Simulation summary

When Li4SeO5 [C2/c, #15] is calculated with r²SCAN, the constant-volume specific heat (Cv, 298 K) is 0.933 kJ/(kg K).
When conduction electrons in ZnBeSi2N4 [I-4, #82] is calculated with HSE06 + spin-orbit coupling, the largest ratio of power factor to scattering time at 300 K is 3.0 ×10¹⁰ W/(m K² s), the largest ratio of power factor to scattering time at 600 K is 12 ×10¹⁰ W/(m K² s) and the largest ratio of power factor to scattering time at 900 K is 28 ×10¹⁰ W/(m K² s).
When the Si 2p3/2 core level of Ca3SiO [Imma, #74] is calculated with HSE, the core-electron binding energy (CEBE) measured from the VB top is 98.08 eV.
When Mg3NF3 [Pm-3m] is calculated with r²SCAN, the electronic contribution to the dielectric constant is 2.63, the phonon contribution to the static permittivity is 5.52, the refractive index (RI) is 1.62, the birefringence is 0.000, the normal-incidence reflectivity from ε_∞ is 0.056 and the electronic contribution to the polarizability is 6.25 Å³ per formula unit.
We ran r2SCAN and r2SCAN+rVV10 on La4N2SeS2 [C2/m, #12] and found that its electronic contribution to the dielectric constant is 6.40, its phonon contribution to the static permittivity is 13.2, its refractive index (RI) is 2.53, its birefringence is 0.150, its normal-incidence reflectivity from ε_∞ is 0.188 and its electronic contribution to the polarizability is 34.3 Å³ per formula unit.
When Mg2FeIrO6 [R3, #146] is calculated with r2SCAN+U (remark: may be too low, without LO-TO splitting), the phonon cutoff frequency is 708 1/cm.
When BaV2O6 [C222, #21] is calculated with r²SCAN (remark: without LO-TO splitting), the ω_max(Γ) is 1002 1/cm.
We ran r²SCAN on Zn3GaRhO6 [R3m, #160] (temperature: 600 K) and found that its phononic part of the thermal conductivity is 13 W m⁻¹ K⁻¹, its isotopically pure κ_ph is 14 W m⁻¹ K⁻¹, its lattice thermal conductivity κ_L for 100 nm grains is 9.1 W m⁻¹ K⁻¹, its phonon thermal diffusivity is 3.8 mm²/s, its C_V/V is 3.44 MJ/(m³ K) and its heat-capacity-weighted anharmonic linewidth (% of frequency) is 2.3.
When SnF4 [I4_1/a, #88] is calculated with r²SCAN, the vibrational free energy at 50 K is 59 meV/atom, the vibrational free energy at 100 K is 57 meV/atom, the vibrational free energy at 200 K is 48 meV/atom, the vibrational free energy at 298 K is 30 meV/atom, the vibrational free energy at 600 K is -61 meV/atom and the vibrational free energy at 1000 K is -239 meV/atom.
When Rb2MoS4 [Pnma, #62] is calculated with r2SCAN+rVV10, the mean onsite force constant of the rubidium atoms is 28 N/m, the mean onsite force constant of the molybdenum atoms is 518 N/m and the mean onsite force constant of the sulfur atoms is 138 N/m.
When MnAl2Te4 [I-4, #82] (temperature: 300 K) is calculated with r2SCAN+rVV10, the frequency below which phonons contribute 50% of κ_L is 33 1/cm and the frequency below which phonons contribute 90% of κ_L is 74 1/cm.
When In(NO3)3 [Cc] is calculated with r²SCAN, the constant-volume specific heat (Cv, 298 K) is 0.656 kJ/(kg K).